DFT results

According to PET-OMat-S (machine-learned potential), ordered YPt2In0.5Ga0.5 [P-3m1] has a ΔH_f of -1.0 eV/atom.
At the DFT-HSE06 level, the palladium indium tin antimonide Pd4InSn2Sb [Pmm2] (in the Ni4InSn2Sb lattice) shows a D(E) averaged from about 0.2 eV below to about 0.2 eV above E_F of 0.294 states/eV per atom.